Computed values

- the transition state of the gas-phase ligand exchange RuOF4 + Al(C2H5)3 → RuO(C2H5)F3 + Al(C2H5)2F, singlet path: ωB97X-V Al-F distance (forming bond) 1.95 Å, Al-F Mayer bond order (forming bond) 0.33
- exit-channel complex of the gas-phase RuOF4 + AlI3 → RuOF3I + AlFI2 ligand exchange, singlet: ωB97X-D3(BJ) Al-F distance (bond that the reaction forms) 1.74 Å, Al-F Mayer bond order (bond that the reaction forms) 0.73